RuP3 [P-1], (001) surface, 18.1 Å film
functional: HSE06
remark: doubtful: it includes the strain energy of another functional's geometry
surface energy: 2.02 J/m²

Au$_{3}$Pd [P6$_{3}$/mmc, no. 194], (10$\bar{1}$0) slab, 9.8 Å film
functional: EAM (force field)
surface energy: 1.09 J/m²